## Rb2TiBrCl5 (space group I4mm)
r²SCAN results
cell volume per atom: 28.6 Å³ per atom

## orthorhombic Cu3 La2 Pt1 Y2 (space group Pmm2)
HSE results
cell volume per atom: 23.9 Å³ per atom